Calculated properties

A neutral indium-on-antimony antisite in indium monoantimonide (P3m1) (36 atoms per supercell) was studied in B3LYP, where its largest on-site spin moment equals 0.000 μB.
A neutral aluminum-on-arsenic antisite in aluminium arsenide (32 atoms per supercell) was studied in PBE+D3(BJ), where its largest on-site spin moment equals 0.141 μB.